## ordered AgGeSbSe2.5S0.5 (space group No. 7), (001) surface plane
DFT (r2SCAN) results
surface energy per unit area: 0.26 J/m2

## PdGa2 intermetallic (space group No. 225)
DFT (r2SCAN) results
ρph(300 K) along the best-conducting direction (r2SCAN): 12.88 μΩ cm
maximum-to-minimum directional resistivity ratio from the r²SCAN functional: 1.00
phonon-limited electrical resistivity at 77 K from the Ziman formula: 2.73 μΩ cm
phonon-limited (1/ρ)(dρ/dT) at T = 300 K from r2SCAN: 0.344 % per K
Drude relaxation time at 300 K (r2SCAN): 5.1 fs
plasma energy ħω_p (r2SCAN): 8.66 eV

## Gd3BiO3 (gadolinium bismuth oxide) (space group No. 12)
DFT (r2SCAN) results
crystallographic density Dx: 8.81 g cm⁻³
energy above the lowest-energy combination of other phases: 8 meV per atom
cohesion energy: 6.23 eV per atom

## SnHfGeS4 (space group No. 62)
TASK results
theoretical bandgap: 1.57 eV